Simulation summary

When orthorhombic ErFe4Ge2 (space group Pnnm, no. 58) is calculated with r²SCAN+DMFT at 600 K with a fixed double counting, paramagnetic, with an assumed rate for phonons, the resistivity at 600 K by DMFT is 182 μΩ cm. When triclinic CuNi3O6 (space group P-1, no. 2) (double counting: following, bands: r2scan, kelvin: 600) is calculated with r²SCAN+DMFT at 600 K, paramagnetic, with an assumed rate for phonons, the resistivity at 600 K by DMFT is 384 μΩ cm and the Seebeck coefficient at 600 K by DMFT is -46.4 μV/K. When Fe6Co (space group R-3m) is calculated with r²SCAN+DMFT at 600 K with a fixed double counting, paramagnetic, with an assumed rate for phonons, the resistivity at 600 K by DMFT is 65 μΩ cm and the Seebeck coefficient at 600 K by DMFT is -0.1 μV/K. We ran r²SCAN+DMFT at 600 K with a fixed double counting, paramagnetic, with an assumed rate for phonons on L21 Ni2MnSi and found that its resistivity at 600 K by DMFT is 100 μΩ cm and its Seebeck coefficient at 600 K by DMFT is 16.1 μV/K. When monoclinic Ca2RuO4 (space group P21/c, no. 14) is calculated with r²SCAN+DMFT at 600 K, paramagnetic, with an assumed rate for phonons, the resistivity at 600 K by DMFT is 426 μΩ cm. We ran r²SCAN+DMFT at 600 K with a fixed double counting, paramagnetic, with an assumed rate for phonons on hexagonal ZrMn6Ge6 (space group P6/mmm, no. 191) and found that its resistivity at 600 K by DMFT is 156 μΩ cm and its paramagnet's Seebeck coefficient at 600 K by DMFT is -4 μV/K. We ran r²SCAN+DMFT at 600 K with a fixed double counting, paramagnetic, with an assumed rate for phonons on Fe8Ga2Ge (space group C2/m) and found that its resistivity at 600 K by DMFT is 147 μΩ cm and its paramagnet's Seebeck coefficient at 600 K by DMFT is -4 μV/K. We ran r²SCAN+DMFT at 600 K with a fixed double counting, paramagnetic, with an assumed rate for phonons on monoclinic Co7Ga3 (space group C2/m, no. 12) and found that its resistivity at 600 K by DMFT is 139 μΩ cm. When cubic Fe2CoAl (space group F-43m, no. 216) (double counting: fixed, bands: r2scan, kelvin: 600) is calculated with r²SCAN+DMFT at 600 K with a fixed double counting, paramagnetic, with an assumed rate for phonons, the resistivity at 600 K by DMFT is 201.8 μΩ cm and the paramagnet's Seebeck coefficient at 600 K by DMFT is -17 μV/K. We ran r²SCAN+DMFT at 600 K, paramagnetic, with an assumed rate for phonons on orthorhombic Ruddlesden–Popper La4Ni3O10 (space group Cmce, no. 64) and found that its resistivity at 600 K by DMFT is 548 μΩ cm and its Seebeck coefficient at 600 K by DMFT is -23.1 μV/K. When full-Heusler Co2VSi is calculated with r²SCAN+DMFT at 600 K with a fixed double counting, paramagnetic, with an assumed rate for phonons (remark: with mostly assumed scattering), the resistivity at 600 K by DMFT is 88 μΩ cm. When FeCo5Al4 (space group R-3m) (double counting: fixed, bands: r2scan, kelvin: 600) is calculated with r²SCAN+DMFT at 600 K with a fixed double counting, paramagnetic, with an assumed rate for phonons, the resistivity at 600 K by DMFT is 224 μΩ cm and the paramagnet's Seebeck coefficient at 600 K by DMFT is -28 μV/K. When hexagonal GdCo3ZnB (space group P6/mmm, no. 191) is calculated with r²SCAN+DMFT at 600 K with a fixed double counting, paramagnetic, with an assumed rate for phonons (remark: with mostly assumed scattering), the resistivity at 600 K by DMFT is 44.6 μΩ cm and the paramagnet's Seebeck coefficient at 600 K by DMFT is -42 μV/K. When D019 Mn3Ge is calculated with r²SCAN+DMFT at 600 K with a fixed double counting, paramagnetic, with an assumed rate for phonons, the resistivity at 600 K by DMFT is 175 μΩ cm and the Seebeck coefficient at 600 K by DMFT is 4.3 μV/K. We ran r²SCAN+DMFT at 600 K with a fixed double counting, paramagnetic, with an assumed rate for phonons on rhombohedral Hf3Co8Cu (space group R3m, no. 160) (remark: with mostly assumed scattering) and found that its resistivity at 600 K by DMFT is 94 μΩ cm and its Seebeck coefficient at 600 K by DMFT is -25.1 μV/K. We ran r²SCAN+DMFT at 600 K with a fixed double counting, paramagnetic, with an assumed rate for phonons on tetragonal Fe3Co4Ga (space group P-4m2, no. 115) (double counting: fixed, bands: r2scan, kelvin: 600) and found that its resistivity at 600 K by DMFT is 91 μΩ cm and its paramagnet's Seebeck coefficient at 600 K by DMFT is 0.0 μV/K.